Computed values

sixfold-coordinated site on the α-AlF3 (01-12) surface, reaction Al* + 3 F* + 3 HCOOH(g) → Al vacancy + Al(HCOO)3(g) + 3 HF(g) at a top Al atom (originally bonded to 6 F), 1.92 nm² slab cell by r²SCAN+rVV10 (remark: this method missed its lab check on which materials etch) -> overall reaction energy per atom removed 5.55 eV
GaP, H_{i}–V_{P} center, charge -1, spin 1/2, about Cs symmetry, nucleus: H with 1 Ga at 1.59 Å, part of the defect, 2.29 Å from the atom with the most spin by HSE06 -> principal ¹H hyperfine value (smallest in size) -4.20 MHz, principal ¹H hyperfine value (middle in size) -29.1 MHz, principal ¹H hyperfine value (largest in size) -29.7 MHz
amorphous In-Zn-O with In:Zn = 5:1, O atom (bonded to 3 In at 2.05 to 2.16 Å), melt-quench model no. 5, without defects by LAK on r²SCAN geometries (remark: such values missed their lab check; a learned potential made the glass) -> quadrupole coupling C_Q of ¹⁷O 3.51 MHz
unsupported (110) thin film of fluorite-structured CeO2 (Fm-3m) with 8 cation layers, with 1 × (3 O → 2 N) substitution on each surface per 42 Å² cell by r²SCAN+rVV10 (remark: not checked against measurements) -> mean bond length of N bound to 4 cations (inside the film) 2.28 Å, mean Bader charge of N bound to 4 cations (inside the film) -1.35 e